DFT results

Calculations on a (11-20)-oriented surface of ScAu<sub>2</sub>Zn<sub>2</sub>Ga [P-3m1, trigonal] (8.9 Å film) with r2SCAN yield a mean nearest-neighbour distance of 2.700 Å, a slab thickness between the outermost nuclei of 6.936 Å and a shortest interatomic distance of 2.570 Å. Calculations on Sc<sub>3</sub>CAs [Cmcm, orthorhombic] with SOGGA yield an average DOS within approximately ±0.2 eV of the Fermi level of 0.833 states/eV per atom. Calculations on a (100)-oriented surface of Nb<sub>2</sub>Se [C2/m, monoclinic] (6.9 Å film) with r²SCAN+SOC (remark: doubtful: it includes the strain energy of another functional's geometry) yield a specific surface energy of 1.00 J/m2. Calculations on La<sub>3</sub>RhZn<sub>3</sub>Sn<sub>2</sub> [P-62m, hexagonal] with r2SCAN yield a volume of 24.1 Å3/atom. Calculations on Na substituting for Mo (6-fold site) in β′-MoO3 [P21/c] (1 in 8) with r2SCAN yield a unit cell dimension a of 7.360 Å, a cell parameter along the b axis of 7.733 Å, a c of 10.89 Å, an average distance from the dopant site to its 6 nearest neighbors of 2.314 Å and a relative change in volume per atom of 3.315 %. With r2SCAN, we obtain for a (010)-oriented surface of La<sub>3</sub>Ni<sub>4</sub>Ga<sub>2</sub> [C2/m, monoclinic] (6.3 Å film) an average DOS within approximately ±0.2 eV of the Fermi level of 0.786 states/eV per atom. With mBEEF, we obtain for a neutral C interstitial in BaMg2PtAu [I4mm] (25-atom cell) an average DOS within approximately ±0.4 eV of the Fermi level of 0.389 states/eV per atom. Calculations on Si<sub>2</sub>CSn [Fmm2, orthorhombic] with r2SCAN yield a unit cell dimension a of 3.678 Å, a cell parameter along the b axis of 8.956 Å, a c of 9.068 Å, a ρ of 4.156 g cm⁻³, a mean nearest-neighbour distance of 1.994 Å and a shortest interatomic distance of 1.918 Å. With HSE06, we obtain for a neutral vacancy on the potassium sublattice (site 1 of 2) in K<sub>3</sub>Nb<sub>2</sub>BiO<sub>9</sub> [P-3m1, trigonal] (30-atom cell, from the pure elements) (remark: doubtful: it includes the strain energy of another functional's geometry) a formation energy of 5.44 eV. Calculations on a neutral vacancy on the sulfur sublattice (site 2 of 4) in Cu<sub>4</sub>MnSi<sub>2</sub>S<sub>7</sub> [P1, triclinic] (28-atom cell, from the pure elements) with r2SCAN yield a formation energy of 2.96 eV. Calculations on Nb substituting for Ti in TiTaW2Mo4 [R-3m] (16.7% Nb) with r2SCAN yield an average DOS within approximately ±0.4 eV of the Fermi level of 0.566 states/eV per atom. Calculations on a tellurium atom occupying a copper lattice site (site 2 of 2) in BaCu<sub>3</sub>O<sub>4</sub> [Cmmm, orthorhombic] (1 in 12) with EV93 yield a net spin magnetisation per cell of 2.962 μ_B and a maximum spin magnetic moment on a single atom of 0.473 μ_B.